Simulation summary

(010)-oriented Ba₂CaAg₂S₄ surface (C2/m), 8.1 Å film; GGA-PBEsol; surface energy γ: 0.88 J m-2
Ni4CuAl3 (P4/mmm), (110) surface, 4.1 Å film; PET-OMat-S (machine-learned potential); surface energy γ: 1.61 J m-2
(010)-oriented Ag₅In₂Sn₂ surface (P1̄), 10.2 Å film; HSE (remark: doubtful: it includes the strain energy of another functional's geometry); surface energy γ: 0.50 J m-2
(100)-oriented Pt₂GeSn surface (Pmmn), 11.9 Å film; optB88-vdW; surface energy γ: 1.05 J m-2
(010)-oriented NiBi₃ surface (Pnma), 6.1 Å film; GGA-PBEsol; surface energy γ: 0.57 J m-2
(100)-oriented beta-rubidium silanide surface, 13.8 Å film; HISS+SOC (remark: doubtful: it includes the strain energy of another functional's geometry); surface energy γ: 0.15 J m-2
(010)-oriented Ag₂Nb₃Se₆Te surface (Amm2), 5.1 Å film; GGA-PBEsol; surface energy γ: 1.00 J m-2
(110)-oriented Ge₃C₂ surface (Imm2), 8.1 Å film; r²SCAN; surface energy γ: 1.78 J m-2
(100)-oriented Sr₃Mg₂Zn₇ surface (C2/m), 9.3 Å film; HSE (remark: doubtful: it includes the strain energy of another functional's geometry); surface energy γ: 0.66 J m-2
(100)-oriented Mg₂Pd₂In₃ surface (C2/m), 13.7 Å film; MS1 (remark: doubtful: it includes the strain energy of another functional's geometry); surface energy γ: 0.99 J m-2
(110)-oriented Li₂BrI surface (I4̄2d), 10.7 Å film; r²SCAN+D4 (remark: doubtful: it includes the strain energy of another functional's geometry); surface energy γ: 0.21 J m-2
(100)-oriented MgCdO₂ surface (Pmmn), 9.4 Å film; r²SCAN+rVV10; surface energy γ: 1.99 J m-2
(110)-oriented AgAl₃ surface (P4/nmm), 4.1 Å film; HSE (remark: doubtful: it includes the strain energy of another functional's geometry); surface energy γ: 1.05 J m-2
(101̄1)-oriented Ta₇Ir₆ surface (R3̄m), 13.4 Å film; HSE (remark: doubtful: it includes the strain energy of another functional's geometry); surface energy γ: 3.04 J m-2
(110)-oriented zinc metatitanate surface (P1̄), 11.7 Å film; optB86b-vdW (remark: doubtful: it includes the strain energy of another functional's geometry); surface energy γ: 1.09 J m-2
potassium hexafluoroiridate(V) (R3̄m), (112̄0) face, 7.6 Å film; HISS (remark: doubtful: it includes the strain energy of another functional's geometry); surface energy γ: 0.06 J m-2
Mg2Si (Fm-3m), (111) surface, 11.0 Å film; SevenNet-l3i5 (machine-learned potential); surface energy γ: 0.48 J m-2
(110)-oriented TaW₂Mo surface (Fm3̄m), 9.0 Å film; r²SCAN+SOC; surface energy γ: 3.25 J m-2
(100)-oriented Y₂ZrP₃ surface (I4/mmm), 7.7 Å film; PET-OMat-S (machine-learned potential); surface energy γ: 1.37 J m-2
(100)-oriented RhPt₈Pd₂ surface (C2/m), 20.3 Å film; GGA-PBEsol; surface energy γ: 2.16 J m-2
(112̄0)-oriented CeGa₂ surface (P6/mmm), 4.2 Å film; HSE (remark: doubtful: it includes the strain energy of another functional's geometry); surface energy γ: 1.19 J m-2
(112̄0)-oriented Sc₂SbSe surface (P6̄m2), 9.8 Å film; GGA-PBEsol; surface energy γ: 1.02 J m-2
(010)-oriented Cs₂SrZn₂Se₄ surface (C2/m), 8.4 Å film; GGA-PBEsol; surface energy γ: 0.45 J m-2
Ge2SnTe4 (C2/m), (110) surface, 3.9 Å film; SevenNet-0 (machine-learned potential); surface energy γ: 0.12 J m-2